Computed values

Compound  Space group  Case  Theory  Remark  Result
ordered SnS<sub>0.5</sub>Se<sub>1.5</sub>  P-3m1, no. 164  at 1.5 GPa  r²SCAN+D3(BJ)  -  directionally averaged hole effective mass (harmonic mean) 0.696 m_0
TaCu  R-3m, no. 166  -  LDA+SOC  -  density of states within about 0.2 eV of the Fermi energy 0.828 states/eV per atom
ordered Si<sub>0.5</sub>Ge<sub>0.5</sub>  Cm, no. 8  -0.8% biaxial strain in the (001) plane  CHGNet 0.3.0 (machine-learned potential)  -  mean atomic volume 21.9 A^3/atom
PtPdSi<sub>2</sub>  Pmn2<sub>1</sub>, no. 31  -  PET-OMat-S (machine-learned potential)  -  heat of formation -0.61 eV atom⁻¹
ordered Mg<sub>0.25</sub>Zn<sub>0.75</sub>O  P3m1, no. 156  -  MACE-MPA-0 (machine-learned potential)  -  mean atomic volume 12.3 A^3/atom
Gd<sub>2</sub>Au<sub>2</sub>GaP  P-6m2, no. 187  -  SevenNet-0 (machine-learned potential)  -  heat of formation -0.90 eV atom⁻¹
PbMgSeTe  R3m, no. 160  on the lattice of PbCdSeTe  HSE06 hybrid DFT  -  theoretical energy gap 0.94 eV
GdYPt<sub>2</sub>Sb<sub>2</sub>  R3m, no. 160  -  PET-OMat-S (machine-learned potential)  -  C<sub>44</sub> 45.72 GPa; Poisson's ratio (Hill) 0.293; longitudinal sound speed in the polycrystalline material 4.003 km s⁻¹; shear sound speed (polycrystalline) 2.165 km s⁻¹; Debye characteristic temperature from elastic data 247.9 K
PtPd<sub>2</sub>  P-3m1, no. 164  -  MACE-MPA-0 (machine-learned potential)  -  mean atomic volume 15.5 A^3/atom
Co2Pt2PdNi  C2/m  -  BLYP  -  density of states within about 0.2 eV of the Fermi energy 1.099 states/eV per atom; spin polarization near E<sub>F</sub> -62.73 %; largest single-site spin moment (m<sub>max</sub>) 1.900 μ_B
ordered Hf<sub>0.5</sub>Zr<sub>0.5</sub>O<sub>2</sub>  R-3m, no. 166  at 3 GPa  r2SCAN meta-GGA  without LO-TO splitting  top zone-centre optical mode 609 cm-1
Pd<sub>3</sub>PtSe<sub>4</sub>S<sub>4</sub>  P-1, no. 2  -1.5% biaxial strain in the (001) plane  DFT (PBEsol)  -  average in-plane stress (σ<sub>xx</sub> + σ<sub>yy</sub>)/2 (tensile > 0) -1.703 GPa